{"compound": "K6MgBr2Cl6", "space_group": "Fm-3m", "method": "r2SCAN", "density [g cm⁻³]": 2.10, "energy relative to competing phases [meV/atom]": 30, "cohesion energy [eV/atom]": 3.28}